- amorphous Ga-Zn oxide (Ga:Zn = 1:5), Zn atom (neighbours O at 1.95, 2.01, 2.03 and 2.15 Å; nearest metal Zn at 2.73 Å; 5.11 Å from the defect) at an O vacancy holding one H (charge 0; as H on metal; the missing O was bonded to 2 Ga and 1 Zn; nearest metals Ga at 1.7 Å, Zn at 2.0 Å, Ga at 2.9 Å, Zn at 3.0 Å and Zn at 3.3 Å): HSE06 on r²SCAN geometries (remark: a learned potential made the glass; it may ionize in a larger cell; this form is never the stable one in HSE06) N_s↑ − N_s↓ in the atom's PAW sphere 0.003 electrons, α minus β p-electron population in the atom's PAW sphere 0.002 electrons, n_d↑ − n_d↓ in the atom's PAW sphere 0.000 electrons
- RhAl in Pm-3m, vacancy-mediated manganese diffusion, on Al's site, paired with a vacancy of Al: RPBE on r²SCAN geometries (remark: the same calculation in r2SCAN missed its lab check) E_a for diffusion at constant c_v 2.46 eV
- Si0.5Ge0.5(100) with every Si–Ge dimer saturated by OH (on Si) and H (on Ge), adjacent dimers in a row oppositely oriented, surface Si atom (bonded to H, Si and 2 Ge; 1.6 Å below the adsorbate-free surface's top heavy atom) beside reacted SiHMe3 (split into C3H10OSi (with OH from the slab, with no bond to the surface) and H (on Si)), coverage 0.82 per nm²: HSE06 ΔSCF on r²SCAN+rVV10 geometries (remark: its lab check passed, but had no case like this; one random arrangement of the alloy; other products may be lower) Si 2p3/2 binding energy (referenced to the vacuum level of the adsorbate-free surface, calibrated to one measured line) 103.89 eV, Si 2p3/2 CLS relative to the substrate component 0.16 eV
- ordered GeSe0.75S0.25 in P-1, sulfur-site iodine, an ordered alloy: DD-RSH-CAM (remark: a further charge may be stable; this method missed its lab check) upper limit of the stable charge-state range 1 e, minimum stable charge q_min 0.00 e